Simulation summary

SnBeP2 (Pna21) by HSE06 with spin-orbit coupling where it matters, at 300 K → electron density-of-states effective mass (HSE06) 0.82 m_0
Gd2Si2O7 (C2/m), temperature: 300 by Boltzmann equation in r2SCAN → average phonon linewidth-to-frequency ratio at room temperature from the Boltzmann transport equation with r2SCAN 2.10 %, Wigner coherence term as a fraction of the total lattice thermal conductivity at room temperature (r2SCAN, Boltzmann transport) 4.33 %
Cs7B12H12 (R-3m), wavelength: 555, thickness: 200 by r2SCAN → polarization-dependent reflectance difference (555 nm) 2 points
TmGeO (P63mc) by r2SCAN (remark: 4f levels left out) → calculated minimum vertical gap between the valence and conduction bands 1.35 eV
MnCoNaGeO6 (P312), temperature: 300 by r2SCAN → proportion of heat-carrying phonon scattering due to four-phonon interactions in an r2SCAN BTE calculation at room temperature 15.7 %, phonon MFP at 50% of cumulative κ_L at room temperature from the Boltzmann transport equation with r2SCAN 31.1 nm
Re2WCa2O12 (11-1) (C2/c) by r2SCAN → surface energy σ 0.27 J m⁻²
normal spinel In2MgS4 (310) by r2SCAN → surface energy σ 0.58 J m⁻²
Na16Tl4GeTe12 (I23) by HSE06 → volume 30.9 Å³/atom
HfScTe3 (R-3) by r2SCAN → net magnetic moment μ 0.00 Bohr magnetons per atom
SnO (Pmn21) by TASK → calculated energy difference ΔE_g between the smallest direct and fundamental band gaps in TASK 0.77 eV
Si3B4O12 (C2) by r2SCAN+rVV10 → ΔH_f -2.77 eV/atom
Fr2Si4O9 (C2/m) by r2SCAN → volume 17.9 Å³/atom